Computed values

optB88-vdW//rev-vdW-DF2 predicts that the dissociation of adsorbed HCHO into HCO* and H* on Ru(0001) bearing 1.3 2,3-dimethyl-1,3-butadiene per nm² (1.59 nm² cell, dmbd: 2,3-dimethylbutadiene) (remark: the same calculation in rev-vdW-DF2 missed its lab check on clean surfaces' barriers; an adsorbed state may be short-lived) has a reverse barrier referenced to the products adsorbed separately of 0.38 eV. r2SCAN+rVV10 predicts that tetragonal (P42/nmc) Hf0.75Zr0.25O2 with Ge on 6.25% of the cation sites (stress-free, one quasi-random Hf23Zr7Ge2O64 cell) (remark: not checked against measurements; the tetragonal cell is distorted, and is tetragonal only on average; the cell is held, and may deform if free) has a mean electronic dielectric constant of 4.77. LDA on r2SCAN+rVV10 geometries predicts that an MFM capacitor at V = 0 (film: Pca21 Hf0.5Zr0.5O2 (001), both electrodes: TiN (111) with Ti termination) (8 cation planes thick, ordered alloy, rock-salt TiN strained to fit the film, abrupt single-domain model, polarization counted from cubic fluorite, with Hf in place of all the outermost cations at its top interface) (remark: not checked against measurements) has a Δ[(φ_n,top + φ_n,bottom)/2] between polarization states (up − down) of 0.30 eV and an energy of the up-polarized state relative to the down-polarized state of 0.29 J/m^2. ωB97M-V//ωB97X-D3(BJ) gives gaseous MnCp(C2H4)(CO)2 (name: dicarbonyl(cyclopentadienyl)(ethylene)manganese) (remark: not checked against measurements) an ionisation energy (vertical) of 7.31 eV and a vertical detachment energy of the anion (weakly bound fragments) of 1.65 eV. PBEsol ΔSCF on r2SCAN+rVV10 geometries predicts that a surface O atom (bonded to H and Ga, and to Mg of the adsorbate; 0.2 Å below the adsorbate-free surface's top heavy atom; one of 2 alike) beside the adsorbed product of the step O-H* + MgCp2 → O-Mg(C5H5)* + CpH on OH-terminated β-Ga2O3(010) with 5.8 terminal and 5.8 bridging hydroxyls per nm² (coverage 0.73 per nm²) (remark: its lab check passed, but had no case like this; the product may have lower forms) has an O 1s BE (vs. E_vac of the adsorbate-free surface, one-point calibration to experiment) of 536.99 eV and a ΔE_B(O 1s) relative to the substrate line of 1.22 eV. HSE06 hybrid DFT predicts that a cerium-on-aluminum substitution in ordered Ga0.125Al0.875N (Cm, No. 8) (an ordered alloy, on the 4b site with 4 N neighbours at a mean 1.89 Å) (remark: not checked against measurements) has a free-to-bound emission linewidth at room temperature (electron capture in charge state +1) of 0.62 eV. PBE0-D3(BJ)//ωB97X-D3(BJ) gives the gas-phase RuF5 + CH3 abstraction product complex before separation into RuF4 and CH3F (quintet) (remark: not checked against measurements) a H_rel (298 K, separated reactants as zero) of -255.0 kJ mol⁻¹. r2SCAN+rVV10 predicts that a shorted capacitor of polar (Pca21) Hf0.5Zr0.5O2 (111) between Ir(111) electrodes (6 cation planes thick, ordered alloy, fcc Ir strained to fit the film, abrupt single-domain model, polarization counted from cubic fluorite, with 1/2 O removed and 1/2 N added for each outermost cation at its top interface, polarized toward the top interface, planes counted from the interface that the polarization points away from) (remark: not checked against measurements) has an average Bader charge of the cations in cation plane 1 of 2.60 e, an average Bader charge of the cations in cation plane 2 of 2.67 e, an average Bader charge of the cations in cation plane 3 of 2.67 e, an average Bader charge of the cations in cation plane 4 of 2.67 e, an average Bader charge of the cations in cation plane 5 of 2.67 e and an average Bader charge of the cations in cation plane 6 of 2.50 e.